DFT results

According to DFT-r2SCAN, Mn3Ni2Y (Cmmm) has a reflectance (450 nm) of 51 %, a reflectance (550 nm) of 54 %, a reflectance (633 nm) of 56 % and a reflectance (650 nm) of 56 %.
According to DFT-r2SCAN, Ag4MgSr (F-43m) (remark: metallic, and in good metals electrons carry most of the heat) has a bulk over shear modulus of 3.53, a longitudinal sound speed of 3.51 km/s, a transverse sound speed of 1.59 km/s, a mean sound speed of 1.80 km/s, a Debye temperature of 192 K and a minimum lattice thermal conductivity of 0.48 W/(m K).